Calculated properties

With MACE-MPA-0 (machine-learned potential), we obtain for a (11-20) slab of trigonal BeZnTe2 in P3m1, #156 (6.2 Å film) a surface energy σ of 0.22 J/m^2.
With PBEsol, we obtain for the (100) surface of CaRhSi in P4/nmm (14.3 Å film) a surface energy σ of 1.32 J/m^2.
Calculations on the (0001) surface of ErH3O3 in P63/m (3.5 Å film) with MACE-MPA-0 (machine-learned potential) (remark: not the ground state) yield a surface energy σ of 0.23 J/m^2.
Calculations on a (11-20) slab of trigonal LaAu2ZnGa2 in P-3m1, #164 (8.7 Å film) with PET-MAD-S 1.6 (machine-learned potential) yield a surface energy σ of 1.01 J/m^2.
Calculations on a (010) slab of orthorhombic Ga5P3As2 in Imm2, #44 (9.8 Å film) with rSCAN (remark: doubtful: it includes the strain energy of another functional's geometry) yield a surface energy σ of 0.73 J/m^2.
Calculations on a (11-20) slab of rhombohedral Li4ZnN2 in R-3m, #166 (7.2 Å film) with r2SCAN yield a surface energy σ of 0.88 J/m^2.
Calculations on the (001) surface of AgCuO2 in P21/c (4.8 Å film) with LDA (remark: doubtful: it includes the strain energy of another functional's geometry) yield a surface energy σ of 0.93 J/m^2.
Calculations on a (100) slab of tetragonal CaAg2SnS4 in I-42m, #121 (15.3 Å film) with optB88-vdW (remark: doubtful: it includes the strain energy of another functional's geometry) yield a surface energy σ of 0.78 J/m^2.